Computed values

Within ωB97M-V//ωB97X-D3(BJ), the gas-phase abstraction Ir(EtCp)(chd) + OH → Ir(cyclo[C(CHCH3)CHCHCHCH])(chd) + H2O (chd: 1,3-cyclohexadiene) (remark: this method missed its lab check on activation energies) is found to have an activation enthalpy ΔH‡ at 298 K for the doublet pathway from isolated reactants of -14.7 kJ mol⁻¹.
Within PBE0-D3(BJ), the gas-phase reaction SiMe2(NMe2)2 + NH3 → SiMe2(NH2)(NMe2) + HNMe2 (remark: not checked against measurements; the barrier from the reactants' complex may be much higher) is found to have a one-step enthalpic barrier at 298 K, measured from the isolated reactants of 126.1 kJ mol⁻¹ and an entropy of activation at 298 K and 1 bar (elementary step, from separated reactants) of -166 J/(mol K).
Within PBE0-D3(BJ)//ωB97X-D3(BJ), the reaction of TiBr4 with SiH4 to form Ti(SiH3)Br3 and HBr in the gas phase (remark: not checked against measurements) is found to have a singlet TS enthalpy relative to isolated reactants (T = 298 K) of 170.1 kJ mol⁻¹.
the gas-phase reaction SbH2(OEt) → SbH2(OH) + C2H4 was studied in ωB97M(2)//PBE0-D3(BJ) (remark: not checked against measurements), where its ΔH‡ (298 K), one step equals 260.9 kJ mol⁻¹.
the gas-phase reaction Sc(NMe2)3 + NH3 → Sc(NH2)(NMe2)2 + HNMe2 was studied in ωB97M-V//PBE0-D3(BJ) (remark: not checked against measurements; the saddle lies below the separated products; the reactants first form a complex; the barrier from the reactants' complex may be much higher), where its one-step enthalpic barrier at 298 K, measured from the isolated reactants equals -50.5 kJ mol⁻¹, its one-step free-energy barrier at T = 298 K and p = 1 bar, measured from the isolated reactants equals -9 kJ mol⁻¹, its one-step free-energy barrier at T = 500 K and p = 1 bar, measured from the isolated reactants equals 20 kJ mol⁻¹ and its one-step free-energy barrier at T = 700 K and p = 1 bar, measured from the isolated reactants equals 48 kJ mol⁻¹.
the gas-phase reaction CH3CHNH → CH3CN + H2 was studied in ωB97M(2)//PBE0-D3(BJ) (remark: the same calculation in ωB97M-V missed its lab check on main-group barriers), where its enthalpy of activation at 298 K for a single step equals 390.1 kJ mol⁻¹.
Within PW6B95-D3(BJ)//ωB97X-D3(BJ), the gas-phase ligand exchange Ru(C2H5)Cp(CO)2 + Si2H6 → RuHCp(CO)2 + CH3CH2SiH2SiH3 (remark: not checked against measurements; part of the path wasn't followed, so the barrier may be higher) is found to have a singlet TS enthalpy relative to isolated reactants (T = 298 K) of 163.1 kJ mol⁻¹.
the gas-phase reaction Al(C2H5)2(EtCp) → Al(C2H5)2(CH3) + cyclo[C(CH2)CHCHCHCH] was studied in RPBE//PBE0-D3(BJ) (remark: the same calculation in ωB97M-V missed its lab check on main-group barriers; a bond opens before this saddle, over an unknown barrier), where its enthalpy of activation at 298 K for a single step equals 162.3 kJ mol⁻¹.
the gas-phase reaction Mo(CO)5 + C6H5OH → MoH(OC6H5)(CO)5 (second reactant: a molecular model of a phenolic hydroxyl; surface modeled: an oxidised carbon mask, or a resist) was studied in PBE0-D3(BJ)//ωB97X-D3(BJ) (remark: not checked against measurements), where its singlet TS enthalpy relative to isolated reactants (T = 298 K) equals 89.2 kJ mol⁻¹.
Within ωB97M(2)//PBE0-D3(BJ), the gas-phase reaction SiH3(OiPr) → SiH4 + Me2CO (remark: not checked against measurements) is found to have a ΔH‡ (298 K), one step of 283.1 kJ mol⁻¹.
Within r2SCAN-D4//ωB97X-D3(BJ), the addition channel of the gas-phase MoO2F2 + BCl3 reaction leading to MoO(BCl2O)ClF2 (remark: not checked against measurements; a lower saddle may exist) is found to have a singlet TS enthalpy relative to isolated reactants (T = 298 K) of 8.9 kJ mol⁻¹.
Within r2SCAN-D4//ωB97X-D3(BJ), the gas-phase reaction Mo(N(CH3)2)4 + cyclo[CH2SiH2CH2SiH2] → Mo(CH2SiH2CH2SiH2N(CH3)2)(N(CH3)2)3 (second reactant: a molecular model of a carbosilane ring of two Si; surface modeled: a low-k organosilicate) (remark: not checked against measurements; another of the model's groups binds in the highest saddle, which may lie too low) is found to have a singlet TS enthalpy relative to isolated reactants (T = 298 K) of 50.6 kJ mol⁻¹.
Within ωB97M-V//PBE0-D3(BJ), the gas-phase reaction Zn(C2H5)(dmap) → Zn(C2H5)(CH3) + CH3N(CH3)CH2CHO (dmap: 1-dimethylamino-2-propoxide) (remark: this method missed its lab check on main-group barriers) is found to have an enthalpy of activation at 298 K for a single step of 197.1 kJ mol⁻¹.
Within PBE0-D3(BJ), the gas-phase reaction BiH2(iPr) → BiH + C3H8 (remark: not checked against measurements; the products need a change of spin) is found to have a ΔH‡ (298 K), one step of 139.1 kJ mol⁻¹ and a single-step entropy of the transition state relative to the reactants at 298 K and 1 bar of 1 J/(mol K).
Within CCSD(T)//ωB97X-D3(BJ), the gas-phase reaction HCl + cyclo[NHSiH2NHSiH2] → NH2SiH2NHSiH2Cl (second reactant: a molecular model of a silazane ring of two Si; surface modeled: silicon nitride) (remark: not checked against measurements; a structure keeps a stray imaginary mode) is found to have a singlet TS enthalpy relative to isolated reactants (T = 298 K) of 27.3 kJ mol⁻¹.
the gas-phase reaction MoOCl4 + cyclo[CH2SiH2CH2SiH2] → MoO(CH2SiH2CH2SiH2Cl)Cl3 (second reactant: a molecular model of a carbosilane ring of two Si; surface modeled: a low-k organosilicate) was studied in ωB97M-V//ωB97X-D3(BJ) (ωB97X-V for some structures) (remark: not checked against measurements), where its singlet TS enthalpy relative to isolated reactants (T = 298 K) equals 105.8 kJ mol⁻¹.